First-principles data

[HSE06+D3] MgCd2ZnTe4 (I-4): magnetic moment = 0.00 μB per atom